## sodalite-type LaB3C3
HSE06 under pressure (with r2SCAN's cells and pressures) results
HSE06 minimum direct gap deformation potential dE_g^dir/d ln V: -2.56 eV

## Cs2ErInBr6 [Fm-3m, cubic]
HSE06 under pressure (with r2SCAN+rVV10's cells and pressures) results
remark: 4f levels left out
HSE06 minimum direct gap deformation potential dE_g^dir/d ln V: 5.45 eV